Calculated properties

## marcasite-type osmium diphosphide
DFT (r2SCAN) results
mean longitudinal polar phonon: 47 meV

## BaGa$_{2}$Se$_{2}$Te$_{2}$ [Cccm, orthorhombic]
r2SCAN+rVV10 and r2SCAN results
mean longitudinal polar phonon: 20 meV

## AuO$_{3}$Sc [Cmmm, orthorhombic]
DFT (r2SCAN) results
mean longitudinal polar phonon: 54 meV

## La$_{2}$Mo$_{3}$O$_{12}$ (lanthanum(III) molybdate) [C2/c, monoclinic]
DFT (r2SCAN) results
mean longitudinal polar phonon: 52 meV

## BaP$_{4}$Te$_{2}$ [Pnma, orthorhombic]
r2SCAN+rVV10 and r2SCAN results
mean longitudinal polar phonon: 13 meV

## GeNbO$_{6}$Sc [P4$_{2}$nm, tetragonal]
DFT (r2SCAN) results
mean longitudinal polar phonon: 87 meV

## AgLaO$_{4}$Ti [P4/nmm, tetragonal]
DFT (r2SCAN) results
mean longitudinal polar phonon: 55 meV

## Cs$_{4}$H$_{10}$Mg$_{3}$ [Cmce, orthorhombic]
DFT (r2SCAN) results
mean longitudinal polar phonon: 83 meV